Computed values

When a (010) slab of RuInO4 (No. 13) (11.4 Å thick film) is calculated with DFT (PBEsol) (remark: not the ground state; doubtful: two programs disagree under PBEsol), the net magnetic moment μ is 0.36 μB per atom.
When a neutral vacant indium site (VIn) in Sr5Ag2In (No. 69) (32-atom simulation cell) is calculated with hybrid DFT (HSE06), the electronic density of states near the Fermi level (within about 0.4 eV) is 0.644 states/eV per atom.
We ran DFT (PBEsol) on a substitutional rhodium impurity at the molybdenum site (RhMo) in rhombohedral moly disulfide (substituted fraction x = 1/16) and found that its total magnetization of the cell is 2.929 μB and its maximum spin magnetic moment on a single atom is 0.589 μB.
We ran vdW-DF-cx on a (110) slab of antimony oxysulfide (No. 36) (14.8 Å thick film) and found that its IP is 5.55 eV.
When CoCu7Al2 (No. 6) is calculated with DFT (PBEsol), the net magnetic moment μ is 0.08 μB per atom.
When ordered Ir2Si0.25Ge0.75 (No. 6) is calculated with DFT (r2SCAN), the E_f is -0.19 eV/atom.
When La substituting for Ba in CsLi2BaBr5 (P4/mmm) (1 in 4) is calculated with DFT (r2SCAN), the substitutional energy is 2.00 eV.
We ran TASK on the (10-10) surface of Sc6MnAs2 (P-62m) (18.7 Å film) and found that its electronic density of states near the Fermi level (within about 0.2 eV) is 0.645 states/eV per atom.
When a substitutional iridium impurity at the indium site (IrIn) in D022 Pd3In (substituted fraction x = 1/8) is calculated with DFT (r2SCAN), the length of lattice vector a is 4.050 Å, the unit-cell parameter c is 7.706 Å, the average of the 12 shortest interatomic distances from the doping site is 2.774 Å and the ΔV/V (per-atom volumes) is -1.117 %.
When a sheet of PbGeI4 (C2/m) (1 layer) is calculated with HSE06+BSE, the binding energy Eb of the lowest-energy direct exciton is 0.841 eV and the lowest bright exciton energy is 2.700 eV.
We ran MACE-MPA-0 (machine-learned potential) on a (100) slab of La3Zn2Sn2 (No. 71) (8.9 Å thick film) and found that its specific surface energy is 0.87 J/m2.
When a (010) slab of Ag3BrI2 (No. 44) (13.5 Å thick film) is calculated with DFT (r2SCAN), the electron affinity χ is 4.18 eV.